Calculated properties

| crystal | space group | system | theory | remark | result |
|---|---|---|---|---|---|
| ScMn2F8 | #121 | - | PBE+U | - | heat of formation -3.30 eV/atom |
| gamma-TiAl | #123 | at 9 GPa | SCAN | doubtful: differences from other cells or methods may come from unequal k-meshes, smearings or other settings; without LO-TO splitting | maximum zone-center phonon frequency (no LO-TO splitting) 328 cm-1 |
| InGa6YN8 | #111 | - | PET-MAD-S 1.6 (machine-learned potential) | - | cell volume per atom 12.6 Å3/atom |
| CoPt7Si8 | #6 | - | LAK | doubtful: it includes the strain energy of another functional's geometry | heat of formation -0.55 eV/atom |
| zinc-blende SiGe | F-43m | - | DFT-HSE06 | - | theoretical smallest valence-to-conduction band gap at the same k-point 2.691 eV |
| InGa5N6 | #8 | - | GLLB-SC | - | direction-averaged hole mass mh (harmonic mean) 0.525 mₑ |
| AgCuCoSn | #216 | - | LAK | - | electronic density of states near the Fermi level (within about 0.2 eV) 0.276 states/eV per atom; average Fermi velocity 8.519 10⁵ m/s; spin polarization around the Fermi energy -16.52 %; max. atomic spin moment ms 1.775 Bohr magnetons |
| ordered MgSn0.5Si0.5O3 | #146 | - | PBEsol+D3(BJ) | - | frequency of the lowest Γ-point optical mode (negative values denote imaginary frequencies) 199.4 cm-1 |
| rock-salt TiN | Fm-3m | - | DFT-PBE | without LO-TO splitting | maximum zone-center phonon frequency (no LO-TO splitting) 504 cm-1 |
| Al4N3P | #38 | - | PET-OMat-S (machine-learned potential) | - | Hill shear modulus 77.36 GPa; E_Hill 196.0 GPa; Poisson's ratio from the Hill-averaged bulk and shear moduli 0.267; Vickers hardness predicted by an empirical model 11.68 GPa; polycrystalline P-wave velocity 9.132 km/s; S-wave velocity of the polycrystalline material 5.148 km/s |
| BiNbBr8 | #12 | -1.5% biaxial strain in the (001) plane | PBE+D3(BJ) | - | maximum distance from Bi to its first-shell neighbors 2.891 Å; perpendicular strain ε⊥ along the (001) normal 1.038 % |
| Ga3BP4 | #160 | - | MACE-MPA-0+D3(BJ) (machine-learned potential) | - | cell volume per atom 17.9 Å3/atom |